compound & symmetry & theory & volume [Å³/atom] \\
\hline
(ClO2F)(ClO3F) & P212121 & r²SCAN+rVV10 & 14.9 \\
MgTiNb2 & P63/mmc & DFT-r2SCAN & 18.6 \\